Calculations on ThNI (P4/nmm, no. 129) with r2SCAN+rVV10 yield an E_exfol of 17.2 meV/Å^2.
With r2SCAN+rVV10, we obtain for Hf2BCl2 (R-3m) an E_exfol of 17.0 meV/Å^2.
With r2SCAN+rVV10, we obtain for SrGeI4 (P2_1/m, no. 11) an E_exfol of 11.0 meV/Å^2.
With r2SCAN+D4, we obtain for BiSBr (P3m1, no. 156) an E_exfol of 11.8 meV/Å^2.
With r2SCAN+rVV10, we obtain for Hf2GeTe2 (R-3m, no. 166) an E_exfol of 24.1 meV/Å^2.
Calculations on InS (C2/m) with optB86b-vdW yield an E_exfol of 29.0 meV/Å^2.
Calculations on ScSeCl (P3m1, no. 156) with rev-vdW-DF2 yield an E_exfol of 15.6 meV/Å^2.
With r2SCAN+D4, we obtain for NdOBr (P4/nmm, no. 129) an E_exfol of 15.9 meV/Å^2 and an exfoliation energy excluding the vdW contribution of 5.6 meV/Å^2.
Calculations on TiTa2Te6 (titanium tantalum telluride) (P-31m, no. 162) with r2SCAN+rVV10 yield an E_exfol of 23.6 meV/Å^2.